DFT results

At the B2GP-PLYP-D3(BJ)//ωB97X-D3(BJ) level, the gas-phase dissociative ionization e⁻ + WOCl4(OMe2) → WOCl3(OMe2)⁺ + Cl + 2 e⁻ (remark: not checked against measurements) shows a thermochemical onset at 0 K of 10.18 eV.

According to B2GP-PLYP-D3(BJ)//ωB97X-D3(BJ), the gas-phase ion-pair formation e⁻ + Hguan → CH3CHNHC(N(CH3)2)NCH(CH3)2⁺ + CH3⁻ + e⁻ (parent molecule: N,N'-diisopropyl-N'',N''-dimethylguanidine) (remark: not checked against measurements) has a thermochemical onset at 0 K of 8.89 eV.

At the PBE0-D3(BJ)//ωB97X-D3(BJ) level, the ionizing collision of an electron with a free MoF₃Cl₂ molecule producing MoF₂Cl₂ + F⁺ + 2e (remark: not checked against measurements) shows a thermochemical onset at 0 K of 21.02 eV.

According to CCSD(T)//ωB97X-D3(BJ), the Cl⁻ + AlCl(AsH₃)⁺ ion-pair channel of gas-phase AlCl₂(AsH₃) under electron impact (remark: not checked against measurements) has a thermochemical onset at 0 K of 7.49 eV.

At the PBE0-D3(BJ)//ωB97X-D3(BJ) level, the gas-phase dissociative ionization e⁻ + SnMe2(OMe) → SnMe2⁺ + OCH3 + 2 e⁻ (remark: not checked against measurements) shows a thermochemical onset at 0 K of 9.73 eV.

According to PBE0-D3(BJ)//ωB97X-D3(BJ), the gas-phase dissociative electron attachment e⁻ + NO2 → NO⁻ + O (remark: not checked against measurements) has a thermochemical onset at 0 K of 3.17 eV.

According to CCSD(T)//ωB97X-D3(BJ), the gas-phase ion-pair formation e⁻ + RuO(OH) → RuO⁺ + OH⁻ + e⁻ (remark: not checked against measurements; some of this molecule's thresholds have a large triples correction; a ground state's spin is unsure; spin-contaminated) has a thermochemical onset at 0 K of 10.71 eV.

According to CCSD(T)//ωB97X-D3(BJ), gas-phase negative ion formation via e⁻ + SiHClBrI → SiHClI + Br⁻ (remark: not checked against measurements) has a thermochemical onset at 0 K of 0.57 eV.

According to ωB97M-V//ωB97X-D3(BJ), the F-loss channel forming WHF₂⁻ in DEA to gaseous WHF₃ (remark: not checked against measurements; a ground state's spin is unsure) has a thermochemical onset at 0 K of 4.41 eV.

According to B2GP-PLYP-D3(BJ)//ωB97X-D3(BJ), the gas-phase dissociative ionization e⁻ + As(OMe)2 → As(OMe)⁺ + OCH3 + 2 e⁻ (remark: not checked against measurements) has a thermochemical onset at 0 K of 10.97 eV.

According to B2GP-PLYP-D3(BJ)//ωB97X-D3(BJ), gas-phase negative ion formation via e⁻ + InOBr → InBr + O⁻ (remark: not checked against measurements) has a thermochemical onset at 0 K of 0.86 eV.

At the r2SCAN-D4//ωB97X-D3(BJ) level, the gas-phase dissociative ionization e⁻ + n-C3F7OCH3 → C2F5⁺ + CH3OCF2 + 2 e⁻ (parent molecule: heptafluoropropyl methyl ether) shows a thermochemical onset at 0 K of 12.88 eV.